Computed values

DD-RSH-CAM run on ordered inverse spinel Zn₂SnO₄ (P4₁22), Ar interstitial defect (remark: the guest may have taken a host atom's site) finished: distance from the Ar atom to its nearest neighbour, Zn (charge +2) = 2.57 Å